rhombohedral GeO<sub>14</sub>Sc<sub>4</sub>Si<sub>3</sub> [#166]
functional: OFR2
remark: doubtful: it includes the strain energy of another functional's geometry
E<sub>form</sub>: -3.05 eV atom⁻¹

orthorhombic Cu<sub>3</sub>Ga<sub>4</sub>InO<sub>8</sub> [#25], neutral In<sub>Ga</sub> center (site 1 of 2), 32-atom supercell, referenced to the pure elements
functional: PBEsol
energy of formation: 1.54 eV

scandium orthoaluminate perovskite, Ca<sub>Sc</sub> center, 1 out of 8
functional: SevenNet-0+D3(BJ) (machine-learned potential)
substitutional energy: 2.79 eV

HfNi2Si2 [P4/nmm], (100) surface, 5.5 Å film
functional: HISS
vacuum work function: 4.68 eV

InScN2 [Pmc21]
functional: PBEsol
computed maximum bandgap in the neighbourhood of the Fermi energy: 1.713 eV
computed HOMO-LUMO energy gap ΔE<sub>HL</sub>: 1.713 eV

orthorhombic AuHS [#39], atomically thin sheet, number of layers: 1
functional: rVV10
ionization energy: 4.77 eV

Cd5ZnS4Te2 [P3m1], neutral S vacancy (site 3 of 4), 36-atom cell
functional: r2SCAN
computed maximum bandgap in the neighbourhood of the Fermi energy: 0.337 eV
computed HOMO-LUMO energy gap ΔE<sub>HL</sub>: 0.337 eV

(110) tetragonal CdN<sub>2</sub>Si surface [#122], 16.9 Å thick layer
functional: r2SCAN
ionization energy: 5.73 eV